Computed values

According to rev-vdW-DF2, B2 AlRu has a DOS near EF (about ±0.4 eV) of 0.747 states/eV per atom.
According to GGA-PBE, a neutral interstitial O atom (O_i) in ZrSnTe4 in No. 156 (cell size N_atoms = 24) has a DOS near EF (about ±0.4 eV) of 0.412 states/eV per atom.
At the r²SCAN level, an Al-for-Sn substitution (AlSn) in ThCoSn in No. 189 (1 in every 9 substituted) shows a DOS near EF (about ±0.4 eV) of 0.454 states/eV per atom.
At the r²SCAN level, a neutral Nb vacancy in NbWSi4 in Cmmm (36-atom cell) shows a DOS near EF (about ±0.4 eV) of 0.277 states/eV per atom.
At the r²SCAN level, HfWN2 in No. 174 shows a DOS near EF (about ±0.4 eV) of 0.146 states/eV per atom.
According to GGA-PBE, a neutral N vacancy (next to 4 W) in TaWN2 in P3m1 (under +0.8% of biaxial strain in the (0001) plane, 32-atom cell) has a DOS near EF (about ±0.4 eV) of 0.420 states/eV per atom.
According to GGA-PBE, Hf3O8 in No. 65 (remark: doubtful) has a DOS near EF (about ±0.4 eV) of 1.138 states/eV per atom.
At the GGA-PBEsol level, Au4Ag in No. 2 shows a DOS near EF (about ±0.4 eV) of 0.273 states/eV per atom.